1. bare monoclinic HfO2(-111), one impact of a neutral 25 eV Ar atom, incident along the normal, on a line that passes 0.80 Å from O 1.2 Å below the top and 1.59 Å from Hf 1.2 Å below the top, slab at 0 K: r2SCAN molecular dynamics (remark: not checked against measurements; one trajectory, not a mean) number of the slab's bonds left broken (between the atoms that remain, after relaxing) 2, number of new bonds in the slab (between the atoms that remain, after relaxing) 1
2. rearranged form of amorphous SiO2 with F, one impact of a neutral 5 eV H atom, incident along the normal, on a line that passes 0.56 Å from F 1.4 Å below the top and 0.92 Å from Si 2.3 Å below the top, slab at 0 K: r2SCAN molecular dynamics (remark: not checked against measurements; one trajectory, not a mean; a learned potential made the glass) number of slab bonds that remain broken 0.00
3. pristine Pt(111), one impact of a neutral 14.3 eV Xe atom, projectile launched 45° from the normal, aimed to miss one top-layer platinum atom by 1.59 Å and another by 1.69 Å, 0 K substrate: r2SCAN molecular dynamics (remark: not checked against measurements; one trajectory, not a mean) number of slab bonds that remain broken 0.00
4. pristine Cu(111), one impact of a neutral 5 eV H atom, incident along the normal, on a line that passes 0.71 Å from Cu at the top and 1.90 Å from Cu at the top, slab at 0 K: r2SCAN molecular dynamics (remark: not checked against measurements; one trajectory, not a mean; leaves out the loss to the electrons, which may be larger) number of slab bonds that remain broken 0.00